Calculated properties

Within r2SCAN+D3(BJ)-ATM+SOC, the (100) stannite-type CuZn2InS4 surface (film thickness 10.8 Å) (remark: doubtful: it includes the strain energy of another functional's geometry) is found to have a surface energy of 1.19 J/m2.
Within GGA-PBEsol, ordered Ba2As0.5P0.5 (#123) (remark: without LO-TO splitting) is found to have a highest-frequency Γ mode without LO–TO splitting of 198 cm-1.
The (001) surface of Zr2CoGe (P21/m) (6.9 Å film) was studied in r²SCAN, where its surface energy equals 1.77 J/m2.
Within r²SCAN, a bismuth substitutional on tellurium (Bi_{Te}) (site 2 of 2) in ordered ZnS0.75Te0.25 (#160) (1 out of 6) is found to have a unit-cell edge length a of 3.928 Å, a lattice parameter c of 77.93 Å, a mean distance between the dopant and its 4 nearest neighbours of 2.602 Å and a change in cell volume per atom of 0.082 %.